Relaxed structures from a DFT study of B on Al's site at the Al core of the perfect 60° dislocation in AlAs (F-43m)

They can include metastable forms and reference structures, such as a clean host or a free molecule. Learned potentials proposed many of the starting structures, and made any amorphous part.

The defect in the dipole's cell (Al287As288B, charge +2, net moment 2 μB), relaxed in r2SCAN:
576
Lattice="18.933 -19.7561 -0.9002 22.6942 19.7561 0.4501 0 0 16.0645" pbc="T T T"
As 24.89 -0.417 -0.219
Al 27.142 0.497 -0.245
As 11.158 -0.836 -0.136
As 23.03 -3.694 -0.005
Al 18.345 -2.867 -0.015
Al 25.343 -2.857 0.005
Al 23.196 -6.16 0.127
As 16.1 -3.743 0.081
As 20.661 -16.873 0.204
Al 23.027 -16.03 0.2
As 23.2 -13.564 0.228
Al 25.556 -12.763 0.242
As 25.619 -10.272 0.218
Al 20.94 -9.449 0.214
As 20.886 -6.984 0.151
As 27.973 -6.91 0.188
Al 16.271 -6.197 0.22
Al 30.311 -5.981 0.249
As 30.352 -3.419 0.171
Al 16.14 -16.056 0.264
As 16.289 -13.604 0.321
Al 18.59 -12.747 0.261
As 18.634 -10.287 0.262
Al 27.96 -9.429 0.258
Al 14.074 -9.517 0.38
As 14.019 -7.087 0.384
Al 11.608 -3.186 0.377
As 11.784 -10.319 0.508
Al 32.864 -2.676 0.508
Al 9.444 -6.422 0.614
As 40.468 -0.437 0.604
As 7.127 -7.088 0.722
As 9.405 -4.029 0.74
Al 35.911 0.459 0.683
As 36.529 2.856 0.772
Al 5.153 -2.856 0.878
As 33.453 -0.211 0.922
Al 32.209 3.919 0.941
Al 34.494 7.023 0.896
Al 1.208 0.449 1.04
As 32.184 6.319 1.011
As 5.739 -0.429 1.07
Al 8.144 0.384 1.091
As 8.852 2.775 1.132
As 29.97 3.05 1.08
Al 29.84 10.253 1.101
Al 27.587 7.059 1.173
As 27.539 9.484 1.195
Al 11.355 3.511 1.293
As 11.329 6.038 1.251
As 25.329 6.181 1.299
Al 13.668 6.958 1.313
As 13.673 9.472 1.251
As 20.681 9.454 1.331
Al 16.021 10.296 1.314
Al 22.99 10.29 1.297
As 23.044 12.749 1.326
As 16.087 12.782 1.314
Al 25.348 13.6 1.281
As 16.256 2.858 1.449
Al 25.472 3.737 1.364
As 18.413 6.166 1.377
Al 20.727 6.993 1.363
Al 18.449 13.578 1.351
As 18.652 16.041 1.408
As 25.53 16.059 1.364
Al 21.026 16.885 1.41
As 23.226 2.859 1.47
Al 18.574 3.702 1.47
As 14.4 -0.507 1.591
As 21.377 -0.432 1.738
Al 16.67 0.409 1.651
Al 23.649 0.425 1.728
As 28.491 -0.306 1.81
As 19.522 -3.71 2.014
Al 21.807 -2.873 1.976
As 24.408 -6.964 2.149
As 26.631 -3.631 2.051
Al 14.923 -2.918 2.06
Al 28.976 -2.746 2.116
Al 30.593 0.925 2.078
Al 19.547 -16.034 2.221
Al 22.049 -12.735 2.237
As 22.108 -10.266 2.223
Al 24.437 -9.444 2.217
As 17.422 -7.018 2.228
Al 19.706 -6.17 2.152
Al 26.736 -6.117 2.173
As 17.221 -16.906 2.258
As 19.724 -13.573 2.261
Al 15.167 -12.789 2.341
As 29.122 -10.31 2.284
Al 17.483 -9.476 2.275
As 31.481 -6.878 2.282
As 15.2 -10.343 2.371
Al 12.864 -6.309 2.402
Al 33.861 -6.118 2.414
As 12.749 -3.879 2.386
Al 10.628 -9.559 2.535
As 34.03 -3.637 2.464
Al 36.467 -2.859 2.521
As 10.598 -7.15 2.599
As 37.017 -0.436 2.641
Al 39.393 0.421 2.622
B 32.631 0.769 2.718
Al 6.046 -6.234 2.753
Al 8.44 -3.117 2.794
Al 35.469 3.701 2.795
As 6.132 -3.791 2.86
As 33.183 2.827 2.875
As 35.56 6.144 2.88
As 2.286 -0.41 3.044
Al 31.032 7.083 3.028
As 9.081 -0.746 3.061
Al 4.653 0.453 3.071
As 5.236 2.877 3.106
Al 7.661 3.649 3.137
Al 28.792 3.874 3.089
As 30.996 9.493 3.088
As 7.783 6.134 3.158
As 28.745 6.287 3.159
Al 10.153 6.926 3.238
Al 12.508 10.349 3.241
Al 26.412 10.303 3.219
As 12.67 2.757 3.328
As 14.888 6.149 3.34
Al 24.178 7.007 3.312
As 17.192 9.464 3.33
As 24.125 9.458 3.297
Al 19.526 10.279 3.34
As 26.438 12.745 3.273
Al 21.92 13.581 3.344
As 26.618 2.897 3.372
Al 15.008 3.672 3.421
As 21.892 6.164 3.374
Al 17.223 6.988 3.374
As 19.591 12.745 3.355
As 22.125 16.04 3.409
Al 24.457 16.913 3.384
Al 13.191 0.324 3.537
As 19.773 2.867 3.499
Al 22.058 3.708 3.463
As 17.886 -0.432 3.699
Al 20.167 0.422 3.703
Al 27.118 0.496 3.706
As 24.873 -0.422 3.762
As 23.028 -3.698 4.012
Al 18.336 -2.869 3.997
Al 25.34 -2.859 4.018
Al 23.195 -6.163 4.142
As 16.086 -3.739 4.091
As 20.662 -16.874 4.221
Al 23.028 -16.03 4.217
As 23.2 -13.564 4.244
As 25.619 -10.272 4.234
Al 20.939 -9.451 4.229
As 20.885 -6.986 4.167
As 27.971 -6.911 4.202
Al 16.267 -6.195 4.233
As 30.35 -3.425 4.176
Al 16.129 -16.059 4.272
As 16.286 -13.606 4.336
Al 25.556 -12.762 4.26
Al 18.587 -12.749 4.273
As 18.633 -10.289 4.277
Al 27.959 -9.429 4.274
Al 30.309 -5.984 4.263
Al 14.069 -9.528 4.388
As 14.018 -7.097 4.386
Al 11.632 -3.083 4.418
Al 32.862 -2.674 4.411
As 11.173 -0.693 4.364
As 33.407 -0.204 4.44
As 11.777 -10.333 4.518
Al 9.452 -6.405 4.633
As 40.471 -0.438 4.621
Al 35.88 0.449 4.611
As 7.135 -7.079 4.739
As 9.444 -4.011 4.761
As 36.516 2.848 4.788
Al 5.145 -2.855 4.884
Al 32.195 3.857 4.91
Al 34.48 7.006 4.904
Al 8.144 0.361 5.023
As 32.176 6.272 4.988
As 5.734 -0.433 5.072
Al 1.212 0.448 5.063
As 8.849 2.761 5.143
As 29.923 3.069 5.071
Al 29.842 10.26 5.115
Al 27.585 7.063 5.181
As 27.541 9.488 5.21
Al 11.349 3.496 5.286
As 11.33 6.03 5.264
As 25.329 6.181 5.314
Al 13.667 6.956 5.327
As 13.673 9.471 5.267
As 20.681 9.454 5.348
Al 16.021 10.298 5.331
Al 22.989 10.29 5.314
As 23.042 12.749 5.343
As 16.085 12.786 5.327
Al 25.346 13.6 5.296
Al 25.466 3.736 5.377
As 18.414 6.168 5.394
Al 20.728 6.993 5.38
Al 18.449 13.578 5.366
As 18.652 16.041 5.425
As 25.525 16.058 5.377
Al 21.027 16.884 5.428
As 16.258 2.86 5.465
As 23.222 2.859 5.483
Al 18.574 3.705 5.486
As 14.437 -0.502 5.623
As 21.371 -0.431 5.746
Al 16.696 0.415 5.674
Al 23.644 0.425 5.725
As 28.255 -0.379 5.792
As 19.518 -3.707 6.026
Al 21.803 -2.872 5.99
As 26.62 -3.655 6.068
Al 14.936 -2.914 6.092
Al 28.967 -2.769 6.126
Al 30.223 0.919 6.119
Al 19.54 -16.035 6.233
As 22.104 -10.27 6.239
Al 24.433 -9.451 6.233
As 17.423 -7.008 6.241
As 24.4 -6.974 6.165
Al 19.708 -6.166 6.167
Al 26.728 -6.133 6.19
As 17.211 -16.908 6.268
As 19.719 -13.575 6.274
Al 22.045 -12.738 6.252
As 29.124 -10.311 6.298
Al 17.491 -9.464 6.29
As 31.482 -6.872 6.296
Al 15.192 -12.754 6.358
As 15.208 -10.315 6.388
Al 12.874 -6.338 6.412
Al 33.854 -6.082 6.411
As 12.774 -3.915 6.384
As 34.008 -3.579 6.437
Al 10.628 -9.567 6.547
Al 36.455 -2.851 6.528
As 10.601 -7.158 6.611
As 36.965 -0.425 6.614
Al 39.36 0.424 6.618
Al 32.659 0.705 6.694
Al 6.037 -6.244 6.768
Al 8.405 -3.149 6.796
Al 35.521 3.777 6.814
As 6.101 -3.802 6.873
As 33.231 3.06 6.926
As 35.592 6.203 6.897
Al 31.041 7.06 7.021
As 8.889 -0.735 7.09
As 2.297 -0.412 7.065
Al 4.672 0.45 7.086
As 5.237 2.876 7.123
Al 7.662 3.641 7.147
Al 28.777 3.889 7.105
As 30.999 9.476 7.092
As 7.784 6.128 7.173
As 28.741 6.296 7.171
Al 10.153 6.923 7.25
Al 26.409 10.299 7.235
Al 24.178 7.006 7.328
As 17.193 9.467 7.347
As 24.123 9.456 7.314
Al 12.509 10.352 7.256
As 26.43 12.74 7.289
As 12.665 2.794 7.35
As 26.607 2.897 7.391
Al 15.019 3.681 7.44
As 14.89 6.156 7.357
As 21.892 6.163 7.391
Al 17.226 6.992 7.392
Al 19.527 10.282 7.357
As 19.59 12.748 7.372
Al 21.921 13.582 7.362
As 22.127 16.042 7.428
Al 24.463 16.912 7.403
Al 13.234 0.398 7.543
As 19.773 2.868 7.516
Al 22.058 3.708 7.48
As 17.896 -0.431 7.724
Al 20.173 0.424 7.722
Al 27.035 0.486 7.741
As 24.811 -0.437 7.788
As 11.159 -0.836 7.898
As 23.021 -3.705 8.027
Al 18.345 -2.867 8.016
Al 25.332 -2.868 8.033
As 16.099 -3.742 8.112
As 20.656 -16.874 8.234
Al 23.024 -16.031 8.231
As 25.618 -10.275 8.25
Al 20.939 -9.453 8.245
As 20.882 -6.989 8.182
As 27.971 -6.916 8.22
Al 23.192 -6.169 8.159
As 30.355 -3.423 8.196
Al 16.135 -16.059 8.291
As 23.198 -13.565 8.259
Al 25.555 -12.765 8.273
Al 18.591 -12.749 8.291
As 18.634 -10.288 8.293
Al 27.959 -9.433 8.289
Al 16.271 -6.196 8.251
Al 30.308 -5.985 8.28
As 16.292 -13.605 8.351
Al 14.073 -9.515 8.411
As 14.019 -7.085 8.415
Al 11.609 -3.187 8.408
As 11.782 -10.316 8.537
Al 32.895 -2.747 8.474
Al 9.446 -6.423 8.644
As 40.446 -0.43 8.623
As 7.129 -7.092 8.749
As 33.573 -0.354 8.688
Al 35.961 0.433 8.665
As 9.407 -4.03 8.771
As 36.524 2.85 8.803
Al 5.152 -2.857 8.913
Al 34.489 7.026 8.925
Al 32.189 3.932 8.963
As 32.171 6.332 9.025
As 5.737 -0.43 9.105
Al 1.194 0.45 9.068
Al 8.142 0.384 9.125
As 29.926 3.102 9.086
Al 29.843 10.247 9.123
As 8.852 2.775 9.165
Al 27.585 7.063 9.202
As 27.54 9.486 9.226
Al 11.356 3.512 9.326
As 11.329 6.039 9.283
As 25.329 6.181 9.332
Al 13.669 6.96 9.345
As 13.673 9.475 9.283
Al 16.017 10.312 9.341
Al 22.991 10.29 9.332
As 16.075 12.805 9.332
Al 25.348 13.599 9.316
Al 25.463 3.738 9.398
As 18.414 6.169 9.412
Al 20.729 6.993 9.398
As 20.682 9.456 9.366
As 23.043 12.75 9.362
Al 18.442 13.586 9.379
As 18.641 16.05 9.435
As 25.528 16.058 9.399
Al 21.018 16.889 9.44
As 16.259 2.859 9.483
As 23.219 2.859 9.504
Al 18.577 3.704 9.505
As 14.404 -0.505 9.624
Al 16.675 0.411 9.684
As 21.361 -0.435 9.771
As 28.26 -0.37 9.789
Al 23.626 0.424 9.76
As 19.52 -3.709 10.046
Al 21.804 -2.874 10.009
Al 30.26 0.906 10.022
As 26.619 -3.654 10.083
Al 14.925 -2.916 10.092
Al 28.964 -2.764 10.138
Al 24.434 -9.451 10.249
As 24.401 -6.974 10.181
Al 19.709 -6.167 10.184
Al 26.728 -6.133 10.206
As 17.218 -16.906 10.288
Al 19.545 -16.034 10.252
As 19.723 -13.574 10.292
Al 22.048 -12.737 10.269
As 22.105 -10.27 10.255
As 29.121 -10.311 10.316
Al 17.494 -9.463 10.307
As 17.425 -7.009 10.26
As 31.48 -6.878 10.315
Al 15.196 -12.757 10.373
As 15.213 -10.319 10.403
Al 12.865 -6.306 10.434
As 12.751 -3.876 10.418
Al 33.86 -6.114 10.45
As 34.023 -3.633 10.5
Al 10.63 -9.555 10.566
As 10.6 -7.146 10.63
Al 36.461 -2.859 10.555
As 37.01 -0.436 10.672
Al 39.386 0.422 10.654
Al 6.05 -6.24 10.784
Al 8.442 -3.119 10.825
Al 32.658 0.691 10.771
Al 35.525 3.777 10.83
As 6.134 -3.795 10.892
As 33.234 3.056 10.942
As 35.595 6.203 10.913
As 9.082 -0.747 11.094
As 2.27 -0.407 11.076
Al 4.644 0.453 11.102
As 5.232 2.877 11.138
Al 28.78 3.893 11.129
Al 31.034 7.092 11.055
As 30.997 9.501 11.118
Al 7.659 3.649 11.169
As 7.781 6.133 11.19
As 28.744 6.301 11.193
Al 10.152 6.925 11.27
Al 24.183 7.006 11.348
As 24.129 9.457 11.331
Al 26.417 10.299 11.255
Al 12.507 10.35 11.274
As 26.441 12.741 11.306
As 12.671 2.759 11.361
As 26.612 2.901 11.409
As 14.889 6.152 11.373
As 21.897 6.164 11.41
Al 17.221 6.998 11.406
As 17.187 9.477 11.36
Al 19.523 10.286 11.372
As 19.583 12.753 11.387
Al 21.915 13.585 11.376
As 22.115 16.046 11.442
Al 24.451 16.914 11.416
As 19.778 2.868 11.537
Al 15.01 3.674 11.454
Al 22.064 3.708 11.503
Al 13.192 0.325 11.57
As 17.891 -0.429 11.737
Al 20.172 0.424 11.745
As 24.828 -0.432 11.807
Al 27.054 0.493 11.756
As 23.025 -3.702 12.045
Al 18.338 -2.866 12.031
As 16.088 -3.734 12.124
Al 25.337 -2.865 12.052
Al 23.025 -16.031 12.25
As 20.884 -6.988 12.2
As 27.971 -6.914 12.236
Al 23.194 -6.167 12.175
As 30.354 -3.421 12.212
As 20.658 -16.874 12.254
Al 16.138 -16.058 12.309
As 23.198 -13.564 12.277
Al 25.554 -12.763 12.293
Al 18.593 -12.748 12.307
As 18.636 -10.288 12.31
As 25.618 -10.274 12.268
Al 20.94 -9.452 12.262
Al 27.959 -9.431 12.307
Al 16.271 -6.19 12.266
Al 30.308 -5.984 12.297
As 16.293 -13.603 12.369
Al 14.076 -9.517 12.422
As 14.021 -7.087 12.419
As 11.174 -0.691 12.397
Al 11.633 -3.082 12.451
Al 32.89 -2.745 12.509
As 11.783 -10.315 12.553
Al 9.454 -6.405 12.666
As 40.452 -0.432 12.665
Al 35.951 0.437 12.695
As 7.137 -7.082 12.773
As 9.446 -4.011 12.794
As 33.556 -0.347 12.781
As 36.527 2.852 12.821
Al 5.145 -2.857 12.914
Al 34.491 7.028 12.94
Al 32.195 3.937 12.974
As 32.174 6.336 13.042
As 5.731 -0.434 13.1
Al 1.199 0.449 13.099
Al 8.142 0.36 13.053
As 29.938 3.098 13.101
As 8.848 2.76 13.174
Al 27.594 7.057 13.229
As 27.546 9.483 13.248
Al 29.846 10.257 13.152
Al 11.348 3.496 13.318
As 11.329 6.03 13.296
As 13.672 9.473 13.3
Al 22.99 10.291 13.345
Al 25.347 13.599 13.327
Al 25.48 3.736 13.425
As 18.414 6.171 13.424
As 25.336 6.18 13.353
Al 13.666 6.957 13.359
Al 20.728 6.995 13.412
As 20.681 9.457 13.378
Al 16.018 10.307 13.367
As 16.076 12.799 13.374
As 23.041 12.751 13.372
Al 18.443 13.583 13.402
As 25.523 16.058 13.406
As 16.259 2.862 13.498
As 23.233 2.86 13.526
Al 18.575 3.707 13.519
As 18.641 16.048 13.465
Al 21.019 16.889 13.464
As 14.438 -0.5 13.656
Al 16.697 0.417 13.709
As 21.383 -0.428 13.794
As 28.277 -0.368 13.807
Al 23.659 0.427 13.791
Al 21.806 -2.87 14.025
As 19.521 -3.705 14.06
As 26.624 -3.651 14.101
Al 14.937 -2.912 14.126
Al 30.269 0.913 14.061
As 24.402 -6.971 14.198
Al 19.71 -6.164 14.2
Al 26.73 -6.129 14.222
Al 28.97 -2.762 14.159
As 17.215 -16.907 14.307
Al 19.543 -16.034 14.27
As 19.721 -13.574 14.31
Al 22.046 -12.737 14.286
As 22.105 -10.269 14.273
As 29.123 -10.311 14.333
Al 17.494 -9.461 14.322
Al 24.434 -9.449 14.266
As 17.426 -7.006 14.274
As 31.481 -6.874 14.333
Al 15.197 -12.751 14.389
As 15.211 -10.312 14.421
Al 12.875 -6.335 14.446
As 12.775 -3.912 14.418
Al 33.854 -6.092 14.484
Al 10.63 -9.563 14.584
As 10.602 -7.154 14.647
As 34.005 -3.593 14.556
Al 36.451 -2.854 14.579
As 36.969 -0.428 14.718
Al 39.363 0.424 14.684
Al 6.038 -6.244 14.8
Al 8.405 -3.149 14.828
Al 35.529 3.782 14.846
As 6.101 -3.803 14.904
Al 32.646 0.716 14.862
As 35.597 6.208 14.929
As 33.238 3.075 14.956
As 8.889 -0.735 15.121
As 2.297 -0.411 15.094
Al 4.672 0.45 15.115
Al 31.042 7.074 15.083
As 30.999 9.487 15.14
As 5.237 2.876 15.154
Al 7.661 3.641 15.178
Al 28.816 3.867 15.162
As 7.784 6.128 15.206
As 28.754 6.28 15.22
Al 10.153 6.923 15.282
As 24.124 9.457 15.345
Al 26.41 10.299 15.268
Al 12.509 10.351 15.29
As 26.431 12.74 15.32
As 12.663 2.794 15.382
As 26.637 2.895 15.435
As 14.889 6.156 15.388
As 21.893 6.164 15.423
Al 17.225 6.991 15.421
Al 24.179 7.007 15.362
As 17.193 9.466 15.377
Al 19.527 10.282 15.388
As 19.591 12.748 15.403
Al 21.921 13.583 15.392
Al 24.463 16.913 15.433
As 19.775 2.869 15.549
Al 15.018 3.682 15.471
Al 22.061 3.709 15.516
As 22.128 16.042 15.457
Al 13.233 0.399 15.575
As 17.897 -0.431 15.759
Al 20.175 0.425 15.761
